With r2SCAN with spin–orbit coupling, we obtain for Cs3Ca2At2Cl5 in I4/mmm, #139 a VB spin splitting of 0.00 meV, a valence-band spin-splitting constant of 0.00 eV Å, a spin splitting Δ_CB of 0.00 meV and a conduction-band spin-splitting constant α of 0.00 eV Å. Calculations on PdSe (palladium(II) selenide) in R3m, #160 with DFT-r2SCAN (remark: metallic, and in good metals electrons carry most of the heat) yield a Pugh's ductility index (B/G) of 3.06, a v_l of 4.27 km/s, a shear wave velocity of 2.03 km/s, a Debye velocity of 2.29 km/s, a θ_Debye of 254 K and a minimal lattice thermal conductivity (k_min) of 0.65 W m-1 K-1. Calculations on WMo3Te4S4 in P-6m2, #187 with r2SCAN+rVV10 yield an ε″ (interband, 3 eV) of 12 and an ε″ (interband, 5 eV) of 13. Calculations on RbKAs2P in Fmmm with DFT-HSE06 yield a calculated minimum direct band gap of 0.98 eV and a calculated band gap with SOC of 0.98 eV. Calculations on the 155Gd Mössbauer parameters of GdAg3Te3 in R-3, #148 with r2SCAN+rVV10 yield a gadolinium isomer shift δ_IS (rel. to source in SmPd3 matrix) of 0.60 mm/s, a signed quadrupole coupling constant (QCC) of Gd of 1.81 mm/s, an electric field gradient V_zz at Gd of 4.12 ×10²¹ V/m² and a η_Q(Gd) of 0.00. Calculations on SrPb2O2Se in P21/m with DFT-r2SCAN yield a formation energy of -1.64 eV atom⁻¹. With DFT-r2SCAN, we obtain for AgPd3Se6 in P2_1/m, #11 a formation energy of -0.24 eV atom⁻¹. With DFT-r2SCAN, we obtain for SrMg3Si2 in C2/m, #12 a ⟨q_Bader⟩(Sr) of 1.37 e, a ⟨q_Bader⟩(Mg) of 1.45 e and a ⟨q_Bader⟩(Si) of -2.86 e. With DFT-r2SCAN, we obtain for La3Co2Si4 in C2/m a La-5d N(E_F) per eV per La atom of 0.53, a La-4f N(E_F) per eV per La atom of 0.074, a Co-3d N(E_F) per eV per Co atom of 0.55 and a Si-3p N(E_F) per eV per Si atom of 0.16. Calculations on Mo2(PO4)(P2O7) in C2, #5 with r2SCAN+U yield a bulk modulus B of 80 GPa. With DFT-r2SCAN, we obtain for BaScCo4P4 in P4/mmm, #123 a maximum ρλ over the transport axes of 44.0 ×10⁻¹⁶ Ω m² and a spin polarisation of the current of 18 %. With DFT-r2SCAN, we obtain for Ca3La5 in P4/mmm, #123 a calculated bandgap of 0.00 eV. Calculations on Ca5Zn2Bi in I4/mcm, #140 with DFT-r2SCAN yield a bulk modulus B of 31 GPa. With DFT-r2SCAN, we obtain for SrCuAg in I-4m2, #119 a color coordinate L* of 84, an a* value of -2, a b* coordinate in CIELAB colour space of 5 and a chroma C* of 5. Calculations on Mn2Rh9Zn in P4/mmm, #123 with DFT-r2SCAN yield a density of electronic states at ε_F of 1.04 per eV per atom. With DFT-r2SCAN, we obtain for Mg3RhGa3 in C2/m, #12 a plasma energy of 5.04 eV, a √⟨v_F²⟩ of 7.24 ×10⁵ m/s, a product of electrical resistivity ρ and carrier mean free path λ of 15.3 ×10⁻¹⁶ Ω m², an ω_p,min of 3.22 eV, a maximum plasma frequency of 6.60 eV and a ρλ product along the best axis of 9.79 ×10⁻¹⁶ Ω m².